{"compound": "Bi₈Mg₁₆ZnO₃₆", "space_group": "P1, no. 1", "system": "without spin polarization", "method": "DFT (r2SCAN)", "theoretical VBM–CBM gap [eV]": 0.10}